Q: What does PBEsol+DMFT give for a (001)-oriented Fe8Al2Si surface (space group C2/m) (10.6 Å thick film)?
A: The largest persistent d-electron local moment in the paramagnet is 2.282 Bohr magnetons and the largest equal-time local magnetic moment of any d shell is 2.573 Bohr magnetons.

Experimentally, BaAg2SiSe4 (I-42m) has a = 7.066, c = 8.233 Å (tetragonal).
Task: estimate the DFT-r2SCAN result for BaAg2SiSe4 (space group I-42m).
Answer: cell parameter a 7.094 Å and unit-cell parameter c 8.358 Å

Q: What does DFT (LDA) give for a (11-20)-oriented Au3Cu surface (space group R-3m) (4.3 Å thick film)?
A: The density of states N(E) averaged over approximately E_F ± 0.2 eV is 0.306 states/eV per atom.

Q: What does PBEsol+DMFT give for Mg2VI6 (space group C2/m)?
A: The calculated energy gap is 2.10 eV.

Task: estimate the DFT-r2SCAN result for InTiF5 (space group Imm2).
Answer: calculated minimum direct band gap 2.096 eV

Task: estimate the DFT-r2SCAN result for Zn2GaNO2 (space group Cmc21).
Answer: average volume per atom 11.7 Å³/atom

Task: estimate the DFT-r2SCAN result for a neutral Cu-on-Ru antisite in RuNi6Cu (space group P4/mmm) (supercell of 32 atoms).
Answer: density of states N(E) averaged over approximately E_F ± 0.4 eV 1.014 states/eV per atom, spin polarization around the Fermi energy -43.35 % and maximum spin magnetic moment on a single atom 1.614 Bohr magnetons

Task: estimate the r2SCAN+SOC result for Ti8Al7Ge (space group Imma) (large pair separation) (remark: doubtful: it includes the strain energy of another functional's geometry).
Answer: energy change ΔE on forming the pair from isolated defects 0.050 eV